Computed values

Formula; Space group; Case; Method; Remark; Result
HgZn3S4; Pmn21; Cu substituting for Zn (site 1 of 2), 1 in 12; PBEsol; doubtful; "total spin moment ms of the cell 0.155 Bohr magnetons; max. atomic spin moment ms 0.046 Bohr magnetons"
NaHgF3; R3c; -; HSE06; doubtful: two programs disagree under PBEsol; theoretical Eg 3.32 eV
HfNb3C4; Cmmm; Sc_Nb (site 1 of 2), 1 in 12; PBEsol+DMFT; -; "largest persistent d-electron local moment in the paramagnet 0.086 Bohr magnetons; maximum instantaneous local moment of a d shell 1.649 Bohr magnetons"
Ca6ZrSe8; Fm-3m; -; r2SCAN; -; lattice parameter a 11.78 angstrom
Ti5Ga2N3; R-3m; neutral V_Ti (site 2 of 3), 40-atom cell, from the pure elements; HSE06; doubtful: it includes the strain energy of another functional's geometry; formation enthalpy 3.27 eV
Hg2Zn3Se3Te2; R3m; -; MACE-MPA-0 (machine-learned potential); -; bulk modulus B0 43 GPa
TaMo2S6; Cm; sheet, 1 layer; HISS; -; near-Fermi-level density of states (DOS, window half-width ≈ 0.2 eV) 0.190 states/eV per atom
ScGe; Pnma; (001) surface, 10.8 Å film; r2SCAN+SOC; -; near-Fermi-level density of states (DOS, window half-width ≈ 0.2 eV) 0.672 states/eV per atom